DFT results

Formula  Symmetry  Case  Functional  Result  measured
Cs₂LiSbI₆  Fm3̄m  -0.75% biaxial strain parallel to (001)  SevenNet-0 (machine-learned potential)  lowest zone-centre optic mode frequency (negative when imaginary) -53.82 cm-1  -
NiPdGe₂Co₄O₈  C2/m  -  MACE-MPA-0 (machine-learned potential)  lowest zone-centre optic mode frequency (negative when imaginary) -113.6 cm-1  -
MgCd₂ZnO₄  Amm2  -  MACE-MPA-0 (machine-learned potential)  lowest zone-centre optic mode frequency (negative when imaginary) 54.22 cm-1  -
CsCl-type RuSi  Pm-3m  +2.4% shear strain between [001] and [110]  r²SCAN  lowest zone-centre optic mode frequency (negative when imaginary) 205.2 cm-1  -
GeSn₂N₄  P2₁/m  +3.6% [100]/[010] shear strain  GGA-PBEsol  lowest zone-centre optic mode frequency (negative when imaginary) 61.69 cm-1  -
Ba₂ZrTiO₆  P4/mmm  -  rigid-ion Morse (force field)  lowest zone-centre optic mode frequency (negative when imaginary) 104.4 cm-1  -
ZnSiO₃  C2/m  uniaxial strain ∥ [010]: +2%  GGA-PBE  lowest zone-centre optic mode frequency (negative when imaginary) 90.39 cm-1  -
LiOH  P4/nmm  -2.4% uniaxial strain along [110]  r2SCAN+D3(BJ)  lowest zone-centre optic mode frequency (negative when imaginary) 290.3 cm-1; average ε∞ 2.250; isotropically averaged refractive index n(λ → ∞) 1.500  unstrained LiOH (P4/nmm): refractive index = 1.464
ilmenite-type LiNbO3  R-3  -  PET-OMat-S (machine-learned potential)  lowest zone-centre optic mode frequency (negative when imaginary) 158.9 cm-1  -
YAlN₂  P4/mmm  -  PET-OMat-S (machine-learned potential)  lowest zone-centre optic mode frequency (negative when imaginary) -289.4 cm-1  -
ordered Hf₀.₅Zr₀.₅Mo₂  F4̄3m  -  MACE-MPA-0 (machine-learned potential)  lowest zone-centre optic mode frequency (negative when imaginary) 104.1 cm-1  -
fluorite-type LuH₂  Fm3̄m  -  vdW-DF-cx  lowest zone-centre optic mode frequency (negative when imaginary) 1008 cm-1  -
KInSe2  I-42d  -  GGA-PBE  lowest zone-centre optic mode frequency (negative when imaginary) 42.19 cm-1  -
ordered Al₀.₇₅In₀.₂₅  I4/mmm  +1% biaxial strain parallel to (001)  PET-OMat-S (machine-learned potential)  lowest zone-centre optic mode frequency (negative when imaginary) 123.6 cm-1  -
ordered Sc₀.₅In₀.₅N  P4/mmm  uniaxial strain ∥ [110]: -0.5%  GGA-PBEsol  lowest zone-centre optic mode frequency (negative when imaginary) 148.9 cm-1  -
Al6NAs5  P3m1  -  GFN1-xTB (tight binding)  lowest zone-centre optic mode frequency (negative when imaginary) 27.33 cm-1  -